Simulation summary

[one-shot HSE06 on r2SCAN+rVV10 orbitals and geometries] slab model of the tetragonal HfO2 (001) surface (P42/nmc, free-standing, 6 cation layers), clean slab, indexed to a 3.6 × 3.6 × 5.2 Å bulk cell (remark: not checked against measurements; the k-mesh can miss a band edge): electron affinity from the bulk CBM, averaged over both surfaces = 2.67 eV
[r2SCAN+rVV10] slab model of the monoclinic ZrO2 (-101) surface (P21/c, free-standing, 8 cation layers), 35 Å² surface cell, 3 H2O added to each of the top and bottom faces (remark: not checked against measurements; sensitive to the arrangement of H; the k-mesh can miss a band edge): electron affinity from the bulk CBM, averaged over both surfaces = 2.25 eV
[r2SCAN+rVV10] a free-standing (110) film of 6 cation layers cut from tetragonal (P42/nmc) Hf0.5Zr0.5O2, indexed on a 3.6 × 3.6 × 5.2 Å cell, Hf and Zr in alternate planes, at -3% biaxial strain, bare (remark: not checked against measurements; it may have no barrier to the lower form; only metastable; the k-mesh can miss a band edge): electron affinity from the bulk CBM, averaged over both surfaces = 3.75 eV